crystal  space group  system  theory  remark  result
Nd4TaN5  C2/m  (100) surface  r2SCAN  -  surface energy γ 1.22 J m-2
C17H50Br  P1  -  r2SCAN  -  spectral width of the transparent region above the lowest plasmon frequency 7.20 eV; width of the photon-energy range with indefinite permittivity 0.74 eV; chroma in the L*a*b* color space 39; lightness in CIE L*a*b* colour space 45; colour coordinate a* 5; CIE b* 38
Be2GeSiN4  I-4  temperature: 300, bands: hse06, carriers: holes, doping: 19  r²SCAN's bands fitted to HSE06's (with spin-orbit coupling)  -  E_g used (HSE06+SOC) 4.70 eV
elpasolite FeNaK2F6  -  -  r2SCAN  -  percentage of the positive CTE contribution offset by negative-Grüneisen modes at 300 K (r2SCAN) 0.00 %
Bi2Se3  P-3m1  -  HSE06+D3  -  net spin moment 0.00 μB per atom
Sn2CsI5  C2/m  -  r²SCAN+rVV10  -  ρ_calc 4.64 g/cm3; decomposition energy (negative if stable) 42 meV atom⁻¹; cohesive energy of the solid 2.67 eV per atom
SnCaLi2GeTe4  Cm  -  r²SCAN, on the structure from r²SCANh, of the electrons alone, at long wavelengths  -  n_r2SCAN 3.373; r2SCAN birefringence 0.793
BeNbSi  P63/mmc  -  r2SCAN  -  net spin moment 0.00 μB per atom
PdNa2H6  Fm-3m  -  r²SCAN+rVV10  -  net spin moment 0.00 μB per atom
HfCuTlTe3  Cmcm  -  r²SCAN+rVV10  -  net spin moment 0.00 μB per atom
HfB2O5  P4/nbm  -  r2SCAN  -  ρ_calc 5.83 g/cm3; decomposition energy (negative if stable) 13 meV atom⁻¹; cohesive energy of the solid 7.13 eV per atom
Ti2InO5  C2/m  gap: HSE06  Meep, on r²SCAN with the gap of HSE06  -  mask-induced best-focus difference between two pitches 6.3 nm; image contrast of the mask's dense lines 99.1 %
DyBiSbAsSe6  P21/m  -  r²SCAN+rVV10  -  ρ_calc 6.13 g/cm3; decomposition energy (negative if stable) 50 meV atom⁻¹
Tl3VO4  Imm2  -  r2SCAN  -  volume 19.7 Å³ per atom
Ti2GeN  P63/mmc  spin-orbit: if heavy  phonons alone in r²SCAN, at 300 K  -  ρ_ph(300 K) from r2SCAN with any SOC correction 19.23 μΩ-cm; electron λ_mfp (300 K, r2SCAN, any SOC correction applied) 5.7 nm
ordered GaSe0.5S0.5  R3m  -  r2SCAN  -  ρ_calc 4.31 g/cm3; decomposition energy (negative if stable) 12 meV atom⁻¹; cohesive energy of the solid 3.51 eV per atom
Bi2PTe3IBr2  Cm  -  HSE06 with spin-orbit coupling  -  HSE06 lowest direct band gap minus fundamental band gap, both including spin–orbit coupling 0.01 eV
SrW6Br6Cl8  R-3  (01-15) surface  r2SCAN  may be polar  surface energy γ 0.23 J m-2
NbAlSr2O6  Fm-3m  -  HSE06  -  theoretical VBM–CBM gap 4.61 eV
BeCP2  I-42d  -  DD-r²SCANH  -  theoretical VBM–CBM gap 1.98 eV
Ga3Rh2Li (01-11) surface  P-3m1  -  PBEsol  -  surface energy γ 1.23 J m-2
TaO5P  Cc  -  r2SCAN  -  ρ_calc 5.45 g/cm3; decomposition energy (negative if stable) 20 meV atom⁻¹; cohesive energy of the solid 6.44 eV per atom
ZnSi3P2  I-4m2  -  HSE06  -  theoretical direct band gap 0.71 eV
CdAl2SnSb4  I-4  -  r²SCAN+rVV10  -  heat of formation -0.14 eV per atom